* amorphous Si3N4 with 4.3 NH2 and 4.3 NH per nm², band of the antisymmetric Si-N stretch of N bonded to Hf and three Si (the higher in wavenumber of 2 such; 2 modes per cell) at the reacting site after the step N-H* + HfCl4 → N-HfCl3* + HCl, 1.2 nm² cell: r²SCAN+rVV10 (remark: not checked against measurements; one small patch, and a learned potential made the glass; the product may have lower forms) absolute IR intensity A per cell (E-field perpendicular to the surface) 12 km/mol
* amorphous SiO2 with 4.1 OH per nm², band of the C-C stretch of CH3 bonded to C (mixed with the rock of CH3 bonded to C; N-C stretch of CH3 bonded to N; the higher in wavenumber of 2 such; one mode per cell) at the reacting site after the step (O)2Hf(NEtMe)2* + H2O → (O)2Hf(NEtMe)(OH)* + HNEtMe (earlier: Hf(NEtMe)4 binds at O-H and loses NEtMe as HNEtMe, then the grafted group loses NEtMe as HNEtMe to another O-H), 1.5 nm² cell: GGA-PBEsol (remark: not checked against measurements; one small patch, and a learned potential made the glass; the product may have lower forms) absolute IR intensity A per cell (E-field perpendicular to the surface) 140 km/mol
* dimerized Si(100) slab (2×1 reconstruction, one terminal H per dimer atom), band of the bend of SiH bonded to three Si (6 modes per cell) at the reacting site after the step Si-H* + Hf(OMe)4 → Si-Hf(OMe)3* + MeOH, cell area 1.2 nm²: GGA-PBEsol (remark: not checked against measurements; the product may have lower forms; rough, from few k-points) IR band intensity per simulation cell (sum over both field directions parallel to the surface) 1700 km/mol
* hydroxylated monoclinic HfO2(-111), with 2.3 terminal OH and 2.3 bridging OH per nm², band of the bend of OH bonded to two Hf (the higher in wavenumber of 2 such; 2 modes per cell) at the reacting site before the step O-H* + Si2Cl6 → O-Si(SiCl3)Cl2* + HCl (SiCl3 = trichlorosilyl), 1.3 nm² cell: rev-vdW-DF2 (remark: not checked against measurements) absolute IR intensity A per cell (E-field perpendicular to the surface) 1.4 km/mol
* amorphous InGaZnO4 surface with 6.9 OH groups per nm², band of the skeletal bend at Al bonded to two Cl and two O (mixed with the In-O stretch of OH bonded to Al and In; one mode per cell) at the reacting site before the step O-H* + O-AlCl2* → (O)2AlCl* + HCl (earlier: AlCl3 monomer binds at O-H and loses Cl as HCl), cell area 1.2 nm²: rev-vdW-DF2 (remark: not checked against measurements; one small patch, and a learned potential made the glass; other bonds also changed, which the equation doesn't show; less sure, as it couples to atoms that were held) absolute IR intensity A per cell (E-field perpendicular to the surface) 35 km/mol
* hydroxylated α-Al2O3(0001), with 15.3 bridging OH per nm², band of the bend of OH bonded to three Al (the lower in wavenumber of 2 such; one mode per cell) at the reacting site after the step O-SiMe3* + AlMe3 → O-AlMe2* + SiMe4 (earlier: SiMe3(NMe2) binds at O-H and loses NMe2 as HNMe2), 1.4 nm² cell: r²SCAN+rVV10 (remark: not checked against measurements; the product may have lower forms; less sure, as it couples to atoms that were held) absolute IR intensity A per cell (E-field perpendicular to the surface) 35 km/mol
* clean Ru(0001), band of the C-H stretch of CH3 bonded to Ru and Si (the lower in wavenumber of 2 such; 2 modes per cell) at the reacting site after the step SiHMe3 → SiMe3* + H*, cell area 1.0 nm²: rev-vdW-DF2 (remark: not checked against measurements; the product may have lower forms) absolute IR intensity A per cell (E-field perpendicular to the surface) 1.2 km/mol